Calculated properties

At the r2SCAN+rVV10 level, high-temperature hexagonal Al2BaO4 shows a rigidity modulus of 43 GPa and a modulus of elasticity in tension of 113 GPa. According to DFT (r2SCAN), Sc3AlO6 (R3) has a rigidity modulus of 97 GPa and a modulus of elasticity in tension of 251 GPa. According to DFT-PBEsol, GaRuU (P-62m) has a rigidity modulus of 31 GPa and a modulus of elasticity in tension of 86 GPa. At the r2SCAN+rVV10 level, Mg2O3H2 (P-3m1) shows a rigidity modulus of 45 GPa and a modulus of elasticity in tension of 112 GPa. At the DFT (r2SCAN) level, Ta3Rh (Pm-3n) shows a rigidity modulus of 118 GPa and a modulus of elasticity in tension of 304 GPa. At the r2SCAN+rVV10 level, BiInS (Pnma) shows a rigidity modulus of 18 GPa and a modulus of elasticity in tension of 45 GPa. At the r2SCAN+rVV10 level, AlZnSbTe (Pmm2) shows a rigidity modulus of 28 GPa and a modulus of elasticity in tension of 71 GPa. According to DFT (r2SCAN), InNiGd (P-62m) has a rigidity modulus of 38 GPa and a modulus of elasticity in tension of 99 GPa. At the DFT (r2SCAN) level, Pb3CaTe4 (Cmmm) shows a rigidity modulus of 25 GPa and a modulus of elasticity in tension of 62 GPa. According to DFT (r2SCAN), AuLa3N (Pnma) has a rigidity modulus of 27 GPa and a modulus of elasticity in tension of 73 GPa. According to r2SCAN+rVV10, Ga3Pt8La3 (C2/m) has a rigidity modulus of 38 GPa and a modulus of elasticity in tension of 105 GPa. At the r2SCAN+rVV10 level, defect chalcopyrite In2HgTe4 shows a rigidity modulus of 15 GPa and a modulus of elasticity in tension of 38 GPa. At the r2SCAN+rVV10 level, BiGdTe3 (R3m) shows a rigidity modulus of 19 GPa and a modulus of elasticity in tension of 47 GPa. According to r2SCAN+rVV10, Tl4As2S5 (Cm) has a rigidity modulus of 7 GPa and a modulus of elasticity in tension of 19 GPa. According to DFT (r2SCAN), SmK2F5 (Pnma) has a rigidity modulus of 21 GPa and a modulus of elasticity in tension of 54 GPa. Experimentally, Ni5Si3 (phase not stated) has a Young's modulus of 176.58 GPa. At the DFT (r2SCAN) level, Ni5Si3 (P63/mcm) shows a rigidity modulus of 66 GPa and a modulus of elasticity in tension of 176 GPa. At the r2SCAN+rVV10 level, A15 V3Ge shows a rigidity modulus of 69 GPa and a modulus of elasticity in tension of 186 GPa. According to r2SCAN+U+rVV10, VFeSbO6 (P42nm) has a rigidity modulus of 114 GPa and a modulus of elasticity in tension of 294 GPa. According to r2SCAN+rVV10, CdSiSb2 (I-42d) has a rigidity modulus of 26 GPa and a modulus of elasticity in tension of 67 GPa. According to DFT-PBEsol, Ac4GeTe3 (Cmmm) has a rigidity modulus of 28 GPa and a modulus of elasticity in tension of 71 GPa. According to DFT (r2SCAN), Cu2HfSe3 (C2/m) has a rigidity modulus of 26 GPa and a modulus of elasticity in tension of 68 GPa. According to DFT (r2SCAN), arsenopyrite-type IrN2 has a rigidity modulus of 226 GPa and a modulus of elasticity in tension of 562 GPa. At the DFT (r2SCAN) level, AlHg2AgTe4 (I-42m) shows a rigidity modulus of 15 GPa and a modulus of elasticity in tension of 41 GPa. At the r2SCAN+rVV10 level, FeMn3S6 (P1) shows a rigidity modulus of 17 GPa and a modulus of elasticity in tension of 44 GPa. According to DFT (r2SCAN), Au2CuSr3 (Pnma) has a rigidity modulus of 17 GPa and a modulus of elasticity in tension of 45 GPa. According to DFT (r2SCAN), Nb3Si2 (P4/mbm) has a rigidity modulus of 121 GPa and a modulus of elasticity in tension of 303 GPa. According to DFT (r2SCAN), MgCa2TeO6 (C2/m) has a rigidity modulus of 73 GPa and a modulus of elasticity in tension of 187 GPa. At the DFT (r2SCAN) level, TlDy (Pm-3m) shows a rigidity modulus of 19 GPa and a modulus of elasticity in tension of 52 GPa. At the DFT (r2SCAN) level, Sc6C3Se2 (C2/m) shows a rigidity modulus of 70 GPa and a modulus of elasticity in tension of 171 GPa. At the DFT (r2SCAN) level, MgAl2S4 (Pnma) shows a rigidity modulus of 39 GPa and a modulus of elasticity in tension of 98 GPa. According to DFT (r2SCAN), Al2Pd6Gd3 (Im-3m) has a rigidity modulus of 47 GPa and a modulus of elasticity in tension of 122 GPa. At the DFT (r2SCAN) level, PrRbO2 (R-3m) shows a rigidity modulus of 42 GPa and a modulus of elasticity in tension of 106 GPa.